At the transition-state theory on ωB97M-V//r2SCAN+rVV10 level, the reaction O-H* + Mo(cht)(CO)3 → O-Mo(CO)3(cht·H)* (Mo(cht)(CO)3 = tricarbonyl(cycloheptatriene)molybdenum) at a full inhibitor layer of (dimethylamino)trimethylsilane (bound by SiMe3(NMe2) + H* → SiC3H9* + C2H7N; 2.8 per nm²), less one molecule per cell, on amorphous SiO₂ with 4.1 OH per 100 Å² of surface (in-plane cell area 1.45 nm², pressure of the gas 10 Pa) (remark: not checked against measurements; from a constrained structure, not a true saddle; one patch of a glass that a learned potential made; the product can fall back, so it assumes a further step that takes 1 s; the slab has a lower form; with estimated vibrations) shows a log10 of the net rate per site in s⁻¹, ignoring competing reactions (150 °C) of -10.1, a log10 of the net rate per site in s⁻¹, ignoring competing reactions (250 °C) of -10.8 and a log10 of the net rate per site in s⁻¹, ignoring competing reactions (350 °C) of -11.3.
According to LAK on r2SCAN geometries, an O atom (bonded to 4 In; 3.67 Å from the defect) at interstitial H (charge +1; as a hydroxyl; nearest metals Zn at 2.4 Å, Zn at 2.4 Å, In at 2.7 Å, In at 2.7 Å and In at 2.7 Å) in a-InGaZnO₄ (low density, 5.24 g/cc) (remark: such values missed their lab check; a learned potential made the glass) has a quadrupole coupling C_Q of ¹⁷O of -0.94 MHz.
According to LAK on r2SCAN geometries, an In atom (bonded to 5 O at 2.08 to 2.23 Å) (the higher in coupling of 2 such) in amorphous In₂O₃ (a-In₂O₃) (pristine, quenched model 2) (remark: such values missed their lab check, which had only other elements; a learned potential made the glass) has a quadrupole coupling C_Q of ¹¹⁵In of -135 MHz.
According to r2SCAN on r2SCAN+rVV10 geometries, an N atom (bonded to 2 C and Si, and to Hf of the surface; one of 2 alike) of intact adsorbed SiMe2(NMe2)2 on bare monoclinic HfO2(-111) (coverage 0.76 per nm²) (remark: at best metastable, as a reacted form is lower) has a Bader charge of N (ground state) of -1.48 e, a Bader charge of N (with the core hole, counting its charge) of -1.31 e, an adsorbate's gain of Bader electrons with the core hole (which overstates the charge transfer) of 0.15 and a range of the initial-state N 1s shifts over the like atoms (highest less lowest) of 0.05 eV.
According to rev-vdW-DF2//r2SCAN+rVV10, the reaction RuCpEt(CO)2 → Ru(C5H5)Et(CO)* + CO* (RuCpEt(CO)2 = dicarbonyl(cyclopentadienyl)(ethyl)ruthenium) at a full inhibitor layer of acetic acid (bound by AcOH → C2H3O2* + ½ H2; 7.6 per nm²) on bare Ru(0001) (1.57 nm² cell) (remark: not checked against measurements; a surface atom is drawn up, over an unknown barrier; the top may be a constrained point on the way into the layer) has a transition-state energy (relative to the separated reactants) of 4.84 eV and a shift of the transition-state energy by the inhibitor (inhibited less uninhibited surface, each at its best site) of 7.49 eV.
At the RPBE//r2SCAN+rVV10 level, the reaction Ge2H5* → GeH* + GeH4(g) (elimination from an adsorbed fragment; the group's GeH3 leaves with one of its own H atoms) at two bonded surface atoms (Ge-Ge2H5 and Ge-H) on otherwise H-covered Si(110) (1.25 nm² cell) (remark: not checked against measurements; the products lie above the transition state; the saddle covers only part of the step) shows an activation barrier of 1.37 eV and an overall barrier (largest rise from any state to a later one, desorption included) of 1.37 eV.
According to transition-state theory on r2SCAN+rVV10, the etch step (*Si)2(*SiH)SiH + Br2(g) → (*Si)2SiHBr + *SiHBr (Br2 breaking the Si-Si dimer bond) on (2×1) Si(100) with H on every dimer atom, one each (cell area 1.18 nm²) (remark: this method missed its lab check on barriers; a lower path may exist) has a log10 of the rate of crossing the barrier in s⁻¹ (from the gas at 1 Torr, per free site, 25 °C) of 0.7, a log10 of the rate of crossing the barrier in s⁻¹ (from the gas at 1 Torr, per free site, 250 °C) of 1.4, a log10 of the rate of crossing the barrier in s⁻¹ (from the gas at 1 Torr, per free site, 600 °C) of 1.9, a log10 of the rate constant of crossing the barrier in s⁻¹ (from the adsorbed state, 25 °C) of 5.7, a log10 of the rate constant of crossing the barrier in s⁻¹ (from the adsorbed state, 250 °C) of 8.6 and a log10 of the rate constant of crossing the barrier in s⁻¹ (from the adsorbed state, 600 °C) of 10.2.
At the DFT-r2SCAN level, oxygen vacancy in amorphous Ga–Zn–O (Ga:Zn = 1:2) (site-averaged, O coordinated to 4 Zn) (remark: a learned potential made the glass; not checked against measurements) shows an energy relative to the average O site (charge +2) of -0.29 eV.
At the transition-state theory on ωB97M-V//r2SCAN+rVV10 level, the reaction O-H* + MoO2Cl2 → O-MoO2Cl* + HCl at a full inhibitor layer of butanethiol (bound by BuSH + OH* → C4H9S* + H2O; 3.0 per nm²), less one molecule per cell, on hydroxylated monoclinic ZrO2(-111), with 4.5 bridging OH per nm² (1.33 nm² cell, gas at 10 Pa) (remark: not checked against measurements; from a constrained structure, not a true saddle; the products lie above the transition state; with estimated vibrations) shows a Arrhenius activation energy of the reaction from the adsorbed state (400 °C) of 1.76 eV, a log10 of the rate constant of the reaction from the adsorbed state in s⁻¹ (400 °C) of 0.1 and a log10 of the reaction probability per collision (400 °C) of -0.4.
According to transition-state theory on r2SCAN+rVV10, the reaction Hf(OtBu)4 → C16H35HfO4* + H* (by C-H scission; Hf(OtBu)4 = tetrakis(tert-butoxo)hafnium) on pristine Mo(110) (in-plane cell area 1.54 nm², pressure of the gas 10 Pa) (remark: this method missed its lab check on sticking probabilities; with estimated vibrations) has a Arrhenius activation energy of the reaction from the adsorbed state (250 °C) of 0.82 eV, a log10 of the prefactor of the reaction from the adsorbed state in s⁻¹ (250 °C) of 13.6, a log10 of the rate constant of the reaction from the adsorbed state in s⁻¹ (250 °C) of 5.7, a log10 of the reverse rate constant in s⁻¹ (250 °C) of 0.9 and a log10 of the reaction probability per collision (250 °C) of 0.0.
At the r2SCAN+rVV10 level, wurtzite GaN with Ca on 25% of the cation sites and Ti on 25% of the cation sites (stress-free, one quasi-random Ga24Ca12Ti12N48 cell) (remark: this method missed its lab check) shows an optical permittivity perpendicular to c of 6.10 and an optical permittivity along c of 6.15.
According to ωB97M-V//ωB97X-D3(BJ), the gas-phase reaction AlH(SiH₃)⁻ → AlH⁻ + SiH₃ (remark: not checked against measurements) has a dissociation energy at 0 K of 2.91 eV.
According to ωB97M-V//ωB97X-D3(BJ), the gas-phase dissociation SiF3(dmp) → SiF3 + dmp (dmp: 3-dimethylaminopropyl) (remark: not checked against measurements) has a bond dissociation energy at 0 K of 4.50 eV.
At the r2SCAN ΔSCF on r2SCAN+rVV10 geometries level, a C atom (bonded to H, 2 C and Ga; one of 3 alike) of gaseous triisopropylgallium (Ga(iPr)3) (molecule in isolation) (remark: its lab check passed, but lacked some of these elements) shows a core-level C 1s binding energy (from the vacuum level, calibrated to one measured line) of 289.43 eV, a core-level C 1s binding-energy shift (relative to C bonded to 4 H in gaseous CH4) of -1.41 eV, an initial-state part of the C 1s shift (relative to C bonded to 4 H in gaseous CH4) of 0.22 eV and a final-state (screening) part of the C 1s shift (relative to C bonded to 4 H in gaseous CH4) of -1.63 eV.
According to ωB97X-D3(BJ), gaseous GeF4(PMe3)⁺ (doublet, in loosely held pieces, cation of: tetrafluoro(trimethylphosphine)germanium) has a zero-point energy of 3.365 eV.
At the scalar-relativistic LDA level, an isolated pair of neutral S and Ga atoms (lowest electronic state found, head-on collision, by centre-of-mass energy) (remark: not checked against measurements) shows a distance of closest approach (at 1000 eV) of 0.4939 Å and a distance of closest approach (at 3000 eV) of 0.3278 Å.